DFT results

cubic ScZrF6 (space group Fm-3m) / HSE06 / bulk elastic modulus: 93 GPa
Mg2YIr2 (space group I4/mmm) / PBEsol (remark: without LO-TO splitting) / highest-frequency Γ mode without LO–TO splitting: 354 cm⁻¹